Task: estimate the r2SCAN result for the magnesium orthostannate(100) surface (Pbam) (7.8 Å thick layer).
Answer: conduction band minimum below the vacuum level 4.51 eV